Calculated properties

At the HSE06 level, Li2BaSrP2 (space group C2/m) shows a computed band gap of 1.61 eV.

At the HSE06 level, a (110)-oriented surface of TaNbMoCr (space group F-43m) (6.6 Å slab) shows a computed band gap of 0.00 eV.